Computed values

RbLiZnSe2 (I-4m2) by r2SCAN -> C44 13.70 GPa, ν_VRH 0.239, polycrystalline longitudinal sound velocity 3.516 km/s, polycrystalline shear wave velocity 2.058 km/s, elastic-constant Debye temperature T_D 234.3 K
Al₆CuNiPt₂ (Cm), (010)-oriented surface, 4.1 Å thick by r2SCAN+rVV10 -> WF 4.7 eV
Ga₃AgPt₂Pd₂La₂ (I2₁2₁2₁) by r2SCAN (remark: doubtful: it includes the strain energy of another functional's geometry) -> E_form -0.9 eV atom⁻¹
Sr₅Ge₂Si (I4/mcm) by TASK -> electronic density of states near the Fermi level (within about 0.4 eV) 0.235 states/eV per atom
ScSbTe₃ (Pnma) by r2SCAN -> hole effective mass (harmonic mean over directions) 0.778 m_0
Heusler AlRu₂Nb by rVV10 -> electronic density of states near the Fermi level (within about 0.4 eV) 0.124 states/eV per atom
Ga3AlSeTe5 (Cm), (010) surface, 8.3 Å film by PET-OMAD-S (machine-learned potential) -> surface energy 0.3 J m⁻²
Rh2Pd13 (P-1) by r2SCAN (remark: doubtful) -> magnetic moment 0.6 Bohr magnetons per atom
Mn5Co6Si (Immm), (001) surface, 5.9 Å film by r2SCAN -> magnetic moment 2.3 Bohr magnetons per atom
Ti2WCu (P4/mmm), (110) surface, 8.9 Å film by vdW-DF2 (remark: doubtful: it includes the strain energy of another functional's geometry) -> surface energy 2.0 J m⁻²
Zn₂SiO₄ phase II, copper dopant on a silicon site (CuSi), 1 out of 4 by PBEsol -> cell spin magnetic moment 2.997 μ_B, largest atomic spin magnetic moment 0.961 μ_B
VHf₃C₂As₂ (P3m1), neutral hafnium monovacancy (v_Hf) (site 1 of 3), 32 atoms per supercell by SCAN+rVV10 -> electronic density of states near the Fermi level (within about 0.4 eV) 0.460 states/eV per atom
CdMgS₂ (R3m), (112̄0)-oriented surface, 8.1 Å thick by PBEsol -> surface energy 0.5 J m⁻²
Pb₅SSe₂Te₂ (I4mm), (010)-oriented surface, 9.3 Å thick by GAM -> ionization potential 4.3 eV
Ga₄InSc₃O₁₂ (C2/m) by PBEsol -> E_form -2.5 eV atom⁻¹
LaPtAl (Pnma) by PBEsol -> E_form -1.0 eV atom⁻¹